## gaseous YPhCl2, name: dichloro(phenyl)yttrium
PBE0-D3(BJ)//ωB97X-D3(BJ) results
remark: not checked against measurements
VIE: 9.10 eV
first adiabatic ionization energy (cation relaxes to a rearranged structure): 7.70 eV
vertical EA: 1.00 eV
EA_ad (rearranged anion structure): 1.29 eV
vertical detachment energy of the isomerized anion: 1.49 eV

## gaseous Cr(CO)4, name: tetracarbonylchromium
CCSD(T)//ωB97X-D3(BJ) results
VIE: 8.13 eV
adiabatic electron affinity (AEA): 1.80 eV

## gaseous SbCl2(NEt2), name: dichloro(diethylamido)antimony
PBE0-D3(BJ)//ωB97X-D3(BJ) results
remark: not checked against measurements
VIE: 8.34 eV
adiabatic electron affinity (AEA): 1.48 eV
vertical detachment energy of the anion: 2.95 eV

## gaseous NbF4(NEtMe), name: (ethylmethylamido)tetrafluoroniobium
B2GP-PLYP-D3(BJ)//ωB97X-D3(BJ) results
remark: not checked against measurements
VIE: 10.02 eV
vertical EA: 0.59 eV
adiabatic electron affinity (AEA): 1.53 eV
vertical detachment energy of the anion: 2.00 eV

## gaseous Mg(SiMe3)Cl, name: chloro(trimethylsilyl)magnesium
B2GP-PLYP-D3(BJ)//ωB97X-D3(BJ) results
remark: not checked against measurements
VIE: 8.51 eV
adiabatic IP: 7.83 eV
adiabatic electron affinity (AEA): 0.60 eV
vertical detachment energy of the anion: 1.22 eV

## gaseous V(NtBu)I3, name: (tert-butylimido)triiodovanadium
B2GP-PLYP-D3(BJ)//ωB97X-D3(BJ) results
remark: not checked against measurements; includes a large, rough spin-orbit shift; spin-contaminated
VIE: 8.67 eV

## gaseous IrCp(vtms), name: (cyclopentadienyl)(vinyltrimethylsilane)iridium
ωB97M-V//ωB97X-D3(BJ) results
remark: not checked against measurements
VIE: 6.54 eV
adiabatic IP: 6.27 eV
EA_ad (rearranged anion structure): 0.89 eV
vertical detachment energy of the isomerized anion: 1.36 eV

## gaseous WCl5(NEt2), name: pentachloro(diethylamido)tungsten
ωB97M-V//ωB97X-D3(BJ) results
remark: not checked against measurements
VIE: 9.51 eV